- Zn₃MgO₄ (Pm, #6), neutral oxygen vacancy defect (site 4 of 4), 32-site supercell: PBEsol mean radial displacement of the defect's first coordination shell (positive outward) -0.147 Å, largest displacement magnitude among host-lattice atoms 0.257 Å